Calculations on Ru(c-C(CHCH<sub>3</sub>)CHCHCHCH)* → Ru* + c-C(CHCH<sub>3</sub>)CHCHCHCH* on Ru(0001) with RPBE//rev-vdW-DF2 (remark: this method puts whole depositions too far uphill) yield a ΔE<sub>r</sub> (each adsorbed species calculated separately) of -0.56 eV.
Calculations on the reaction Sn* + 4 HCOOH(g) → Sn vacancy holding 4 H + Sn(HCOO)4(g) at a top Sn atom (originally bonded to 5 O) on clean rutile SnO<sub>2</sub>(110) surface (A = 1.29 nm² per surface cell) with RPBE//r²SCAN+rVV10 (remark: r2SCAN+rVV10 missed its lab check on which materials etch; sensitive to the slab's thickness; the last uptake includes an O atom's return to its site) yield a net reaction energy per atom removed of -1.21 eV.
Calculations on 1,2,4-triazole adsorbed on amorphous HfO2 with 6.7 OH per nm² (non-dissociative adsorption, θ = 0.84 nm⁻²) with r²SCAN+rVV10 (remark: not checked against measurements; one small patch, and a learned potential made the glass) yield an adsorption energy, defined as E(adsorbate/surface) − E(surface) − E(free adsorbate) of -1.51 eV.
Calculations on an O atom (neighbours Ga at 1.87 Å (which has 4 O), In at 2.09 Å (4 O), In at 2.14 Å (5 O); 2.57 Å from the defect) at an O vacancy holding one H (charge 0; as H on metal; the missing O was bonded to 2 In, 1 Ga and 1 Zn; nearest metals In at 1.9 Å, In at 2.0 Å, In at 2.6 Å, In at 2.8 Å and Ga at 3.4 Å) in amorphous InGaZnO_x (In/Ga/Zn molar ratio 2/3/1) with LAK on r²SCAN geometries (remark: a learned potential made the glass; this form is never the stable one in HSE06) yield a s-channel spin population in the atom's projector augmented-wave sphere of 0.007 electrons and a p spin population ρ<sub>p</sub> inside the atom's PAW sphere of 0.074 electrons.
With PBE0-D3(BJ)//ωB97X-D3(BJ), we obtain for the gas-phase dissociation NiH(acac) → Ni(acac) + H (acac: acetylacetonato) (remark: not checked against measurements) a BDE at 0 K of 2.33 eV.
With r²SCAN ΔSCF, we obtain for an O atom (neighbours Ga at 1.86 Å (which has 4 O), Zn at 1.92 Å (4 O), In at 2.14 Å (6 O)) in amorphous InGaZnO_x (In/Ga/Zn molar ratio 2/1/1) (defect-free quenched configuration #6) (remark: not checked against measurements; a learned potential made the glass) an O 1s XPS binding energy shift vs. the mean over O atoms in the defect-free film of -0.07 eV.
With LAK, we obtain for Al on Si's site in a stack of amorphous SiO2 between TaN(001) electrodes with 4.0 more O per nm² (2.4 Å from the electrode's outer plane at interface 1, at a site bonded to 4 O, 8.0×10¹³ per cm²) (remark: one site in one model; the defect moves or rebonds away from this site; includes another atom's leaving its site; not checked against measurements) a formation energy at the electrode's Fermi level (against fcc Al and Si) of -1.25 eV.
Calculations on the reaction N-H* + Si3H8 → N-SiH(SiH3)2* + H2 on amorphous Si<sub>3</sub>N<sub>4</sub> with 4.3 NH<sub>2</sub> and 4.3 NH per 100 Å² of surface (10 Pa gas pressure, 1.16 nm² cell) with transition-state theory on rev-vdW-DF2//r²SCAN+rVV10 (remark: this method missed its lab check on sticking probabilities; a higher saddle may lie on the way; a lower path may exist; its edge-sharing tetrahedra may be unusually reactive; one patch of a glass that a learned potential made; the slab has a lower form; with estimated vibrations) yield a log10 of the net rate per site in s⁻¹ at 150 °C, ignoring competing reactions of -11.5, a log10 of the net rate per site in s⁻¹ at 250 °C, ignoring competing reactions of -9.7, a log10 of the net rate per site in s⁻¹ at 350 °C, ignoring competing reactions of -8.4 and a log10 of the net rate per site in s⁻¹ at 450 °C, ignoring competing reactions of -7.5.